Calculated properties

- amorphous InGaZnO4 of low density (5.53 g/cm³), nearest metal to an H on metal at an O vacancy holding one H (charge -1; with two electrons trapped on metals): LAK ΔSCF on r2SCAN geometries (remark: not checked against measurements; a learned potential made the glass; without the cell's charged background, about 0.2 eV higher per unit of positive charge; most sites may ionize in a larger cell; some sites include a lasting rearrangement of the glass; most sites are probably less stable than at charge +1) Zn 2p core-level shift (CLS) averaged over 8 Zn sites and referenced to the mean Zn binding energy in the defect-free film 0.14 eV, min. ΔBE(Zn 2p) (8 Zn sites, vs. mean Zn BE of the defect-free film) -0.33 eV, Zn 2p core-level shift (CLS) from the mean Zn 2p BE of the defect-free film, maximum across the 8 sites that are Zn 0.44 eV
- reaction Mo(N(CH3)2)4* → Mo(N(CH3)2)3* + N(CH3)2* on Si-terminated tetragonal MoSi2(112) precovered with 3.6 N(CH3)2 per nm², 1.65 nm² cell: harmonic transition-state theory on RPBE//rev-vdW-DF2 (remark: may be too fast, as any rise to the separated fragments isn't counted) log10 of the reactive sticking coefficient at 300 °C, neglecting site blocking by the layer -37.8
- amorphous In-Ga-Zn oxide (In:Ga:Zn = 2:1:2), Zn atom (bonded to 5 O; to 4 O without the defect; 2.60 Å from the defect) at interstitial H (charge -1; as a hydroxyl; nearest metals Ga at 2.3 Å, Ga at 2.5 Å, Ga at 2.6 Å, Zn at 2.6 Å and In at 2.6 Å): r2SCAN (remark: such values missed their lab check; a learned potential made the glass; metals trap two of the electrons, and in HSE06 such forms are almost never as stable as charge +1; includes a lasting rearrangement of the glass) QCC C_Q for Zn-67 20.5 MHz, quadrupole asymmetry parameter η 0.25
- tetragonal (P42/nmc) Hf0.5Zr0.5O2 with La on 9.38% of the cation sites and P on 9.38% of the cation sites, stress-free, one quasi-random Hf13Zr13La3P3O64 cell: r2SCAN+rVV10 (remark: the tetragonal cell is distorted, and is tetragonal only on average) unit-cell volume per cation site 34.45 Å^3
- ordered In0.25Al0.75As (space group P-43m), germanium on the arsenic site, an ordered alloy: HSE06 (remark: not checked against measurements) lower end of the stable charge-state range -1 e
- clean C54-TiSi2(001) slab, surface Ti atom (bonded to 7 Si, and to F of the adsorbate; level with the adsorbate-free surface's top heavy atom) beside reacted SF4 (split into S (on Si and Ti), 3 × F (on Ti) and F (on Si and Ti)), coverage 0.64 per nm²: r2SCAN+rVV10 (remark: the thin slab distorts; the surface is metastable, as it has a lower form; other products may be lower) distance from Ti to its nearest bonded Si neighbour 2.57 Å, longest Ti–Si bond length 2.77 Å, bond length between surface Ti and adsorbate F 2.29 Å
- the second transition state in the aqueous cleavage of the Si-C bond of Si(OH)F2-CH3 (a cluster model of a low-k organosilicate) by water (helped by ethylenediamine), 3 further explicit waters, etchant at 1 mol/L, associative path; at this point: Si-C breaks and H transfer: ωB97M-V/SMD//B3LYP-D4 Si–C(leaving group) Wiberg bond index 0.35, IAO partial charge of the central Si 1.95 e, net atomic charge of the leaving C from IAO population analysis -0.82 e
- amorphous In-Ga-Zn oxide (In:Ga:Zn = 1:3:6), O atom (neighbours Zn at 1.97 Å (which has 4 O), Ga at 2.02 Å (5 O), Zn at 2.10 Å (5 O), In at 2.16 Å (6 O)), defect-free, quenched sample 5: LAK ΔSCF on r2SCAN geometries (remark: not checked against measurements; a learned potential made the glass) ΔBE(O 1s) relative to the O mean in the defect-free film -0.49 eV
- hydroxylated (-111) surface of monoclinic HfO2 with 2.3 terminal and 2.3 bridging OH groups per nm², N atom (bonded to O and Co) of intact adsorbed Co(CO)3(NO), coverage 0.76 per nm²: r2SCAN on r2SCAN+rVV10 geometries (remark: a bond of the surface opens) N Bader charge (ground state) 0.07 e, N Bader charge (core-hole state, incl. hole charge) -0.33 e, core-hole-induced increase in the adsorbate's Bader electron count (overestimates CT) 0.25
- Ir(111) with a (2×2) O adlayer at quarter-monolayer coverage in fcc hollows, band of the symmetric Ru-C stretch of CH bonded to two C and Ru (one mode per cell) at the reacting site after the step RuCp2 → Ru(C5H5)* + C5H5*, 1.0 nm² cell: r2SCAN+rVV10 (remark: such values missed their lab check in r2SCAN+rVV10; the product may have lower forms) wave number (harmonic) 344 cm-1, harmonic freq. (deuterated, H → D) 329 cm-1
- W (space group Im-3m), Hf migration by the vacancy mechanism, on W's site, paired with a vacancy of W: optB86b-vdW on r2SCAN geometries (remark: not checked against measurements) migration barrier in all three dimensions 1.75 eV, highest saddle-point energy for solute jumps, relative to the most stable solute–vacancy pair 1.13 eV, vacancy–solute binding energy, positive for attraction 0.06 eV
- the gas-phase ligand exchange Ga(C2H5)3 + SiH3N(CH3)2 → Ga(N(CH3)2)(C2H5)2 + SiH3CH2CH3: ωB97M-V//ωB97X-D3(BJ) (remark: not checked against measurements) enthalpy of reaction at 298 K -17.2 kJ/mol, reaction free energy ΔG at 100 °C and 1 bar -16.5 kJ/mol, reaction free energy ΔG at 200 °C and 1 bar -16.8 kJ/mol, reaction free energy ΔG at 300 °C and 1 bar -17.2 kJ/mol, reaction free energy ΔG at 400 °C and 1 bar -17.6 kJ/mol
- atomic I adsorbed on Rh(111) precovered with 5.0 I per nm², 1.01 nm² cell: r2SCAN+rVV10//rev-vdW-DF2 (remark: the same calculation in rev-vdW-DF2 missed its lab check on clean surfaces; the slab's lower magnetic state isn't used) E_ads (negative if bound) -2.41 eV, shift in adsorption energy vs. the clean surface (positive if weaker) 1.21 eV
- N(CH3)2 ligand loss, Mo((CH3)3CN)2(N(CH3)2)2* → Mo((CH3)3CN)2(N(CH3)2)* + N(CH3)2*, on the (110) surface of molybdenum carrying 4.6 preadsorbed CO per nm², 1.75 nm² cell: harmonic transition-state theory on rev-vdW-DF2 (remark: this method missed its lab check on clean surfaces' barriers; may be too fast, as any rise to the separated fragments isn't counted) log10 of the forward rate constant in s⁻¹ at 200 °C 5.8, log10 of the forward rate constant in s⁻¹ at 300 °C 7.1, log10 of the forward rate constant in s⁻¹ at 400 °C 8.0
- amorphous In-Ga oxide (In:Ga = 1:1), In atom (neighbours O at 2.06, 2.10, 2.16, 2.22 and 2.29 Å; nearest metal Ga at 2.84 Å; 2.72 Å from the defect) at an O vacancy holding one H (charge 0; as H on metal; the missing O was bonded to 3 In and 1 Ga; nearest metals Ga at 1.7 Å, In at 2.2 Å, In at 2.7 Å, In at 2.8 Å and Ga at 3.5 Å): HSE06 on r2SCAN geometries (remark: a learned potential made the glass; this form is never the stable one in HSE06) spin-up minus spin-down s-electron count in the atomic PAW sphere 0.028 electrons, p-electron spin moment of the atom within its PAW sphere 0.025 electrons, d-projected spin population within the atomic PAW sphere 0.012 electrons
- titanium interstitial in amorphous HfAl2O5, charge 0, mean over cells: DD-PBE0 on r2SCAN geometries (remark: not checked against measurements; a learned potential made the glass; an electronic state is unsure; a lower path may be missing; charge or spin leaves the guest in some cells) effective migration barrier over 10 Å, measured from the lowest site 3.07 eV
- H_i in a-In-Sn-Zn-O (In:Sn:Zn = 1:1:1), Fermi level at the conduction band minimum, against ½H2: r2SCAN (remark: a learned potential made the glass; not checked against measurements) standard deviation over samples of the formation energy at the most stable site, charge +1 0.16 eV, standard deviation σ over samples of the formation energy E_f(q = -1) at each sample's most stable site, with q = -1 limited to hydride geometries 0.25 eV
- Ge dangling bond with two Ge and one O back bonds near the Ge(001)/Al2O3 interface, 0.3 Å into the Ge from interface 2, the lower (001) face of Ge against Al2O3, total charge 0, reaction: Ge-H + H′2 → Ge-H′ + HH′: r2SCAN (remark: one path at one site in one model; more than one step, with one saddle converged; only H's modes are counted; not checked against measurements) ZPE correction to E_a,fwd with ordinary hydrogen (protium) -0.049 eV, change in forward barrier height due to zero-point energy, deuterated -0.035 eV, ΔE_ZPE,rev (H) -0.048 eV, change in reverse barrier height due to zero-point energy, D case -0.034 eV, ZPE correction to the reaction energy (H) -0.001 eV, reaction-energy shift from zero-point motion for ²H -0.001 eV
- amorphous gallium zinc oxide with an atomic Ga:Zn ratio of 1:1, Zn atom (bonded to 4 O; 3.77 Å from the defect) at an O vacancy holding two H (charge +2; as one H on metal and a hydroxyl; the missing O was bonded to 1 Ga and 2 Zn; nearest metals Ga at 1.7 Å, Zn at 2.1 Å, Zn at 2.1 Å, Zn at 2.9 Å and Zn at 3.8 Å): LAK on r2SCAN geometries (remark: such values missed their lab check; a learned potential made the glass) QCC C_Q for Zn-67 -12.9 MHz
- V_O + 2F defect close to the Al2O3/Si(001) interface, 0.2 Å into the amorphous Al2O3 from interface 1, the upper (001) face of Si against Al2O3: HISS (remark: one site in one model; not checked against measurements) passivation reaction energy ΔE_r (products minus reactants, F2 molecules as the atom reservoir, E_F at mid-gap of Si) -8.39 eV, passivation reaction energy (negative if exothermic) from 2 HF, releasing H2 (Fermi level at mid-gap of Si) -2.31 eV
- amorphous Zr2Al2O7, reaction Zr-O + NH3 → Zr-NH2 + H-O of one molecule with one Zr-O bond, at one 2.17 Å bond picked as typical, with the attacked Zr bonded to 8 O, and the leaving O to 1 Al and 2 Zr at angles of 97° and 112° to the bond: rev-vdW-DF2 on r2SCAN+rVV10 geometries (remark: not checked against measurements; a learned potential made the glass; other bonds change too; the search is unsure in glasses with a metal) energy of the pre-reaction complex relative to the gas-phase molecule and the bare glass 1.30 eV
- clean AlN(10-10) surface, ordered monolayer of the thiol C10H5F17S (R-SH → RS* + H*, R = 1H,1H,2H,2H-perfluorodecyl, H* on a surface anion): optB88-vdW on rev-vdW-DF2 geometries (remark: not checked against measurements; a small difference, which magnifies errors; at one density or more, a packing with broken molecules is lower, so the layer may not last) ΔE per added molecule (2.16 → 2.59 molecules/nm², ΔE < 0 favorable) -3.3 eV, ΔE per added molecule (2.59 → 3.24 molecules/nm², ΔE < 0 favorable) -4.9 eV
- wurtzite GaN, sulfur on the nitrogen site adjacent to phosphorus on the nitrogen site, charge +1, atom: P with 4 Ga at 2.18 to 2.21 Å, part of the defect: r2SCAN ΔSCF (remark: such values missed their lab check, which had only other elements) P 2p BE shift referenced to the phosphorus-on-gallium defect with charge +2 -5.70 eV, P 2p initial-state CLS vs. P_Ga (q = +2) -5.24 eV, final-state contribution to the P 2p core-level shift relative to P on the Ga site in charge state +2 -0.46 eV
- MoC (space group P-6m2), Ni migration by the vacancy mechanism, on Mo's site, paired with a vacancy of Mo, rich limits set by the pure elements or spontaneous vacancies, ignoring other compounds: PBEsol on r2SCAN geometries (remark: the same calculation in r2SCAN missed its lab check; diffusion in real samples may be far faster) activation energy of diffusion with equilibrium vacancies, Mo-rich 8.84 eV, activation energy of diffusion with equilibrium vacancies, C-rich 8.39 eV